Computed values

Formula	System	Theory	Remark	Harmonic wavenumber [cm-1]
α-cristobalite SiO2(101) with 4.9 single silanols per nm²	band of the antisymmetric C-H stretch of CH2 bonded to two C (one mode per cell) at the reacting site after the step Ru(chd)(CO)3 → Ru(chd)(CO)2* + CO (chd = 1,3-cyclohexadiene), 1.6 nm² cell	rev-vdW-DF2	such values missed their lab check in r2SCAN+rVV10; the product may have lower forms	2979